{"compound": "monoclinic InSn5Te6", "space_group": "#12", "method": "r2SCAN+rVV10", "shortest Sn–Te bond length [angstrom]": 3.13, "shortest In–Te bond length [angstrom]": 3.14}